formula, symmetry, system, theory, result
ZnMgCsBO3Br2, "R3, #146", -, r2SCAN meta-GGA, lowest q = 0 optical phonon frequency ν_opt (minus sign if imaginary) 30.65 cm^-1; mean high-frequency relative permittivity 2.446; n_∞ (orientational average) 1.564; extraordinary minus ordinary refractive index 0.025
Cu3Mg2S4Te, "R3m, #160", -1.5% uniaxial strain along [0001], r2SCAN meta-GGA, volume 20.8 A^3/atom